Simulation summary

Formula & Case & Method & Quadrupole coupling eQVzz/h of ⁶⁹Ga [MHz] & Net spin on the atom (in its Voronoi cell) [electrons] \\
\hline
α-gallium mononitride & O_N-Li_Ga, charge 0, spin 1/2, about Cs symmetry, nucleus: Ga with 4 N at 1.93 to 1.95 Å, 1.94 Å from the atom with the most spin & PBEsol on HSE06 geometries & 9.21 & 0.000 \\